{"formula": "dried amorphous SiO2, with strained, exposed Si and 1.4 free OH per nm²", "case": "C atom (bonded to 3 H and Si; C-Si 1.85 Å) of intact adsorbed SiMe2(NMe2)2, coverage 0.69 per nm²", "xc": "HSE06 ΔSCF on r2SCAN+rVV10 geometries", "remark": "not checked against measurements; one small patch, and a learned potential made the glass; the surface is metastable, as it has a lower form", "C 1s binding energy shift relative to C bonded to 3 H and one Si in gas-phase SiMe2(NMe2)2 [eV]": 1.19}